Q: What does HSE06 at r2SCAN's lattice give for the N_O–Sn_In pair in bixbyite In2O3 (charge state +1, C1 symmetry)?
A: The N-Sn bond distance at the defect site is 2.118 Å.